Computed values

## organosilicate glass (SiCOH) with one methyl group to each Si (modelled as Si22C22O33H66), reaction Si-CH3 + NH3 → Si-NH2 + CH4 of one molecule with one Si-CH3 bond, mean over 2 typical bonds
r²SCAN+rVV10 results
remark: barely checked against measurements; the glass is a bond-switching model; probably about 0.2 eV too low, to judge by coupled cluster on molecules; the molecule may have easier ways to react
barrier height ΔE‡ relative to the infinitely separated molecule and glass: 2.25 eV

## freestanding (001)-oriented antipolar Pbca ZrO2 thin film with a thickness of 6 cation layers, indexed on a 10.1 × 5.3 × 5.1 Å cell, bare
one-shot HSE06 on r²SCAN+rVV10 orbitals and geometries results
remark: this method missed its lab check; the k-mesh can miss a band edge
IE from the bulk valence band edge (two-face mean): 7.96 eV

## amorphous SiO2 bearing 4.1 silicon-bound CH3 groups per square nanometer, surface C atom (bonded to 3 H, and to F of the adsorbate; 2.0 Å below the adsorbate-free surface's top heavy atom) beside reacted ClF3 (split into ClF (with no bond to the surface), CH3F (with CH3 from the slab, with no bond to the surface) and F (on Si)), coverage 0.69 per nm²
r²SCAN on r²SCAN+rVV10 geometries results
remark: one small patch, and a learned potential made the glass; other products may be lower
initial-state Bader charge of C (no core hole): 0.53 e
Bader charge on core-ionised C, counting the hole's positive charge: -0.47 e

## uncovered (110) face of molybdenum, Cl atom (bonded to 3 Mo of the surface; one of 3 alike) of reacted InCl3 (split into In (on Mo) and 3 × Cl (on Mo)), coverage 0.89 per nm²
PBEsol ΔSCF on r²SCAN+rVV10 geometries results
remark: not checked against measurements; other products may be lower
Cl 2p3/2 core-level shift (CLS) from Cl bound to In in gas-phase InCl3 after conversion to the vacuum scale by adding the adsorbate-free surface's work function: -1.80 eV

## B1 MgO with 6 substitutional Be on the Mg sublattice per 16-formula-unit supercell, one quasi-random cell, stress-free, space group P1, pseudocubic axes a ≤ b ≤ c
PBEsol results
remark: not checked against measurements; the rock-salt cell is probably only metastable; the rock-salt cell is far from its ideal form
a-axis lattice constant: 3.985 Å
cell length b: 4.312 Å
unit cell parameter c: 4.431 Å
volume per f.u.: 19.03 Å³
greatest deviation of any interaxial angle from 90°: 0.9 deg

## diamond cubic silicon, substitutional W dopant, in the growth that favours it most, with chemical potentials relative to the elements of -0.93 eV for W and 0 eV for Si
r²SCAN with HSE06 band edges results
remark: not checked against measurements
defect formation energy at the valence band maximum (q = +2): 5.17 eV
defect formation energy at the valence band maximum (q = 0): 4.53 eV
defect formation energy at the valence band maximum (q = -1): 5.62 eV
defect formation enthalpy with the Fermi energy at midgap: 4.53 eV

## reaction Zn(iPr-amd)* → Zn* + iPr-amd* on Co(0001), iPr-amd: N,N'-diisopropylacetamidinate
optB88-vdW//rev-vdW-DF2 results
remark: the same calculation in rev-vdW-DF2 missed its lab check
forward activation barrier from the adsorbed reactant: 0.43 eV

## the gas-phase dissociative electron attachment e⁻ + GeH(NH2)2 → Ge(NH2)2 + H⁻
r²SCAN-D4//ωB97X-D3(BJ) results
remark: not checked against measurements
0 K thermochemical limit for the reaction: 0.62 eV

## amorphous 2:3:1 indium-gallium-zinc oxide, O atom (bonded to 2 Ga and 1 Zn; 3.03 Å from the defect) at an O vacancy holding one H (charge +1; as H on metal; the missing O was bonded to 1 In and 2 Ga; nearest metals Ga at 2.0 Å, In at 2.0 Å, Ga at 2.4 Å, Ga at 3.5 Å and Zn at 3.5 Å)
r2SCAN results
remark: not checked against measurements; a learned potential made the glass; without the cell's charged background, about 0.2 eV higher per unit of positive charge; with the core hole its sign may differ
O 1s BE shift (initial state only) vs. mean O BE of the defect-free film: -0.25 eV
O 1s binding energy shift without final-state effects, relative to the same atom in the absence of the defect: 0.31 eV

## pristine (010) facet of Pnma NiSi (smallest lattice constant b), C atom (bonded to O and S, and to Si of the surface) of intact adsorbed COS, coverage 0.89 per nm²
PBEsol ΔSCF on r²SCAN+rVV10 geometries results
remark: not checked against measurements; the thin slab distorts; the surface is metastable, as it has a lower form
XPS chemical shift of C 1s vs. C bonded to O and S in the free COS molecule, corrected by adding the adsorbate-free surface's work function: -5.46 eV

## gas-phase reaction WF6 + Si(OH)2(OSiH3)2 → W(OSi(OH)(OSiH3)2)F5 + HF, second reactant: a molecular model of a geminal silanol; surface modeled: silica
transition-state theory with Eckart tunneling on PW6B95-D3(BJ)//ωB97X-D3(BJ) results
remark: not checked against measurements
log10 rate constant (cm3 molecule-1 s-1, 100 °C, high-P limit): -23.2
log10 rate constant (cm3 molecule-1 s-1, 200 °C, high-P limit): -21.7
log10 rate constant (cm3 molecule-1 s-1, 300 °C, high-P limit): -20.7
log10 rate constant (cm3 molecule-1 s-1, 400 °C, high-P limit): -20.0

## amorphous InGaZnO4 (cooled at 3 K/ps), Ga atom (bonded to 5 O; 2.85 Å from the defect) at an O vacancy holding two H (charge +2; as one H on metal and a hydroxyl; the missing O was bonded to 1 In, 1 Ga and 2 Zn; nearest metals Ga at 1.9 Å, Zn at 2.1 Å, Zn at 2.5 Å, In at 2.6 Å and Ga at 3.5 Å)
LAK on r²SCAN geometries results
remark: such values missed their lab check; a learned potential made the glass; includes a lasting rearrangement of the glass
C_Q(⁷¹Ga): 20.7 MHz

## gaseous WCl5(AsH3)⁻, anion of: (arsine)pentachlorotungsten
ωB97M-V//ωB97X-D3(BJ) results
ground-state spin multiplicity (2S + 1): 3

## α-aluminium oxide, Al-site Ta, charge +2
r2SCAN results
on-site IFC of Ta (softest axis): 35.2 eV/Å²
intermediate principal value of the onsite force-constant tensor Φii of the tantalum atom: 42.0 eV/Å²
on-site spring constant k_max of tantalum in the direction of greatest stiffness: 42.0 eV/Å²

## amorphous 1:1:2 indium-gallium-zinc oxide, Ga atom (bonded to 4 O at 1.82 to 1.88 Å), defect-free, quenched sample 3
r2SCAN results
remark: such values missed their lab check; a learned potential made the glass
C_Q(⁷¹Ga): -8.8 MHz
asymmetry parameter η of the electric field gradient tensor: 0.46

## YAl3N4 in Cm, Zr on Al's site, an ordered alloy, on the 2a site with 4 N neighbours at a mean 1.95 Å
HSE06 results
remark: less sure for a partly filled d or f shell; the host's gap may be too narrow; this method missed its lab check
charge-state transition level (+/0) referenced to the VBM: 3.55 eV
charge-state transition level (+/0) under the CBM: 0.19 eV

## 4H-silicon carbide in P6_3mc, H interstitial, net spin 0 μB at charge +1 and 1 μB at charge 0
r2SCAN results
remark: a lower electronic state was found; one charge is never the lowest (negative U); one vibration describes it poorly; from an extrapolated curve; such values missed their lab check
S (q = 0, from the q = +1 geometry): 19

## second intermediate in the aqueous cleavage of the Sn-O bond of Sn(CH3)(OH)2-OSn(OH)2CH3 (a cluster model of a tin-oxo resist) by oxalic acid, 3 further explicit waters, etchant at 1 mol/L, a path on which the metal first binds the new group; at this point: with the bond whole and a new group other than water on the metal
B3LYP-D4/C-PCM results
Sn-O bond distance (bond to the leaving group): 2.008 Å

## clean (0001) facet of Ru, reaction Ru(dmbd)(CO)3 → Ru(dmbd)(CO)3* (between the inhibitors; Ru(dmbd)(CO)3 = tricarbonyl(2,3-dimethylbutadiene)ruthenium) at a full inhibitor layer of aniline (bound by aniline → C6H6N* + ½ H2; 1.9 per nm²), 1.57 nm² cell, gas at 10 Pa
transition-state theory on rev-vdW-DF2//r²SCAN+rVV10 results
remark: not checked against measurements; from a constrained structure, not a true saddle; other bonds change too; the top may be a constrained point on the way into the layer; with estimated vibrations
log10(net TOF / s⁻¹) at 150 °C, without competing reactions: -0.9
log10(net TOF / s⁻¹) at 250 °C, without competing reactions: -1.2
log10(net TOF / s⁻¹) at 350 °C, without competing reactions: -1.4

## gaseous SnCl2(NMe2), name: dichloro(dimethylamido)tin
ωB97M-V//ωB97X-D3(BJ) results
remark: spin-contaminated
Cl 3p character of the vertically ionized orbital: 38 %
Sn 5s character of the vertically ionized orbital: 31 %
Sn 5p character of the vertically ionized orbital: 22 %
N 2p character of the vertically ionized orbital: 4 %
root-mean-square (RMS) radius of the orbital from which the electron is removed in vertical ionization: 2.1 Å

## beta1-Cu3Al in Fm-3m
r²SCAN + Boltzmann transport with electron-phonon scattering results
remark: this method missed its lab check; the lattice has imaginary phonons at 295 K in one or more functionals; the phonons aren't converged
phonon-limited electrical resistivity at 295 K: 4.29 μΩ cm
EMFP at 295 K (ρλ product / phonon-limited resistivity): 16.7 nm

## In-Zn-O in the amorphous phase (In:Zn at. ratio 1:1), O atom (bonded to 2 In and 2 Zn; 3.46 Å from the defect) at interstitial H (charge +1; as a hydroxyl; nearest metals Zn at 2.5 Å, Zn at 2.5 Å, In at 2.8 Å, In at 2.9 Å and In at 3.1 Å)
HSE06 on r²SCAN geometries results
remark: such values missed their lab check; a learned potential made the glass
¹⁷O QCC (C_Q): 2.40 MHz

## gas-phase ion-pair formation e⁻ + SnH2Me2 → SnH2Me⁺ + CH3⁻ + e⁻
CCSD(T)//ωB97X-D3(BJ) results
remark: not checked against measurements
0 K thermochemical limit for the reaction: 10.04 eV

## Sn-site P in free-standing 1T-SnS2 single layer
HSE06 results
remark: such sites, shapes and spins missed their lab check
total spin magnetization for charge state +2: 1 Bohr magnetons
nearest-neighbor P–S distance in charge state +2: 2.05 Å
net Bader charge of P in the +2 charge state: 1.46 e
total spin magnetization for charge state +1: 0.0 Bohr magnetons
nearest-neighbor P–S distance in charge state +1: 2.06 Å
net Bader charge of P in the +1 charge state: 1.41 e